## TaNBr3(ads) on nitrogen-terminated ε-TaN(10-11)
RPBE//rev-vdW-DF2 results
remark: the same calculation in rev-vdW-DF2 missed its lab check
E_f (vs. Ta(s), HBr(g), NH3(g), H2(g)): -5.94 eV

## α-quartz SiO2 (P3221), P on O's site, charge +1, spin 1, about C1 symmetry, nucleus: P with 2 Si at 2.21 to 2.23 Å, part of the defect and with the most spin
HSE06 results
remark: the ground state is unsure; the isotropic part lacks core polarization
³¹P isotropic hyperfine interaction a_iso: 463 MHz
anisotropic part of the ³¹P hyperfine tensor, (A∥ − a_iso)/2: -147 MHz

## reaction Ru(Me-amd)* → Ru* + Me-amd* on Ru(10-15), Me-amd: N,N'-dimethylacetamidinate
harmonic transition-state theory on r2SCAN+rVV10//rev-vdW-DF2 results
remark: the same calculation in rev-vdW-DF2 missed its lab check on barriers; no saddle was found on the path
log10 k_fwd (s⁻¹) at 200 °C: 10.6
log10 k_fwd (s⁻¹) at 300 °C: 11.2
log10 k_fwd (s⁻¹) at 400 °C: 11.6
300 °C reverse rate constant per site at unit coverages, log10(k/s⁻¹): 9.3

## bare W(110), reaction MoCl5 → MoCl4* + Cl* at a full inhibitor layer of trichloro(propyl)silane (bound by Si(nPr)Cl3 → SiC3H7* + 3 Cl*; 1.3 per nm²), 1.48 nm² cell
r2SCAN+rVV10 results
remark: not checked against measurements; other bonds change too; the inhibitors move aside, over an unknown barrier
energy of the adsorbed products relative to the separated reactants: -5.68 eV